Calculated properties

rev-vdW-DF2 predicts that adsorbed AlH3 on Al-terminated Al3Ta(110) carrying 17.9 pre-adsorbed Ta per nm² (1.4 nm² cell) (remark: this method missed its lab check on clean surfaces; an adsorbed state may be short-lived) has an Ead (negative = bound) of -3.89 eV and an adsorption energy difference from the bare surface (positive if weaker) of -1.74 eV. RPBE//rev-vdW-DF2 gives NiCp(NO) adsorbed on Al/Ni-terminated NiAl(110) precovered with 22.4 Ni per nm² (0.94 nm² cell) (remark: the same calculation in rev-vdW-DF2 missed its lab check on clean surfaces; the surface itself rearranges; the layer rearranges into a higher form than its reference, and a lower one may exist; an adsorbed state may be short-lived) an Ead (negative = bound) of -2.75 eV. RPBE//rev-vdW-DF2 gives MoO2I2 adsorbed on Mo(321) with an I precoverage of 5.4 nm⁻² (1.11 nm² cell) (remark: the same calculation in rev-vdW-DF2 missed its lab check on clean surfaces; the layer rearranges into a higher form than its reference, and a lower one may exist) an Ead (negative = bound) of -1.03 eV. RPBE-D3//r²SCAN+rVV10 predicts that BCl3 on F-passivated α-Al2O3(1-102) with 8.2 terminal and 8.2 bridging F per nm² (coverage 0.82 per nm², intact) (remark: not checked against measurements; the surface is metastable, as it has a lower form; a bond of the surface opens) has an energy of adsorption, negative when adsorption is favorable of -0.43 eV.